Calculated properties

When Hf2Ti3In3 (space group No. 71) is calculated with r2SCAN meta-GGA, the volume is 20 Å3/atom.
We ran r2SCAN+U+rVV10 on CsNiBr4 (space group C2/m) and found that its volume is 32 Å3/atom.